First-principles data

Compound & Case & Functional & Magnetic moment of the Co solute [μB] \\
\hline
Co impurity at the fcc Rh Σ9 (221)[1-10] symmetric tilt GB & substituting for Rh, 2.31 solute atoms per nm² & DFT-LDA & 1.28 \\